Simulation summary

Compound, Symmetry, Case, Functional, Remark, Result
diamond cubic Si, Fd-3m, "interstitial Sc, net spin 1 μB at charge +2 and 2 μB at charge +1", DFT (r2SCAN), "the spin is unsure; such barriers missed their lab check, and real ones can be far lower", "Marcus electron-capture barrier, q = +2 1.03 eV; Marcus barrier for hole capture in charge state +1 0.22 eV"
monoclinic HfO₂, -, "Au on the Hf site (Au_Hf), total magnetic moment 0 μB for q = -3 and 1 μB for q = -4", HISS, "it has rearranged away from the named sites; one charge is never the lowest (negative U); from an extrapolated curve; such barriers missed their lab check, and real ones can be far lower", "Marcus electron-capture barrier, q = -3 0.29 eV"